Compound & Symmetry & Method & ΔE_f [eV/atom] \\
\hline
OsPb2Tl2O6 & C2/m & r²SCAN & -1.02 \\
CuOHF & P21/c & r2SCAN+U+rVV10 & -1.36 \\
MnCaCs2F6 & Fm-3m & r2SCAN+U & -3.39 \\
Tl3TbBi2S6 & C2/m & r2SCAN+rVV10 & -0.91 \\
GaCo4Sb12 & Im-3 & r²SCAN & -0.07 \\
C6H16F2N4O2 & P1 & r2SCAN+rVV10 & -0.57 \\
NaNpI6 & R-3 & r2SCAN+U & -0.95 \\
HoLa2Na3Se6 & C2/m & r2SCAN+rVV10 & -2.00 \\
MgAlCm3S7 & P63 & r²SCAN & -1.97 \\
Zr4GeSb & P4/mcc & r²SCAN & -0.71 \\
Fe5As & Cmmm & r²SCAN & -0.01 \\
Pt5SrSb2 & Immm & r²SCAN & -0.52 \\
Ca2Pd2AgIn5 & P4/mbm & r²SCAN & -0.52 \\
Ga2Zn3Ag3 & C2/m & r²SCAN & 0.02 \\
Sn2Ti3ScC2 & P3m1 & r²SCAN & -0.79 \\
SmNd2Rb3Te6 & C2/m & r2SCAN+rVV10 & -1.67 \\
AuBiOSe & P21 & r²SCAN & -0.61 \\
half-Heusler AgMgSb & - & r2SCAN+rVV10 & -0.25 \\
Ag3Pd2Y3 & P-62m & r²SCAN & -0.58 \\
MgGeBr4 & R-3m & r2SCAN+rVV10 & -1.12 \\
C7H2AgI3O2 & P21/c & r2SCAN+rVV10 & -0.04 \\
GaBaLiO3 & Cmcm & r²SCAN & -2.41 \\
Sn2PtPdHf2 & Pm & r²SCAN & -0.93 \\
Ta2VRu & P4/mmm & r²SCAN & -0.34 \\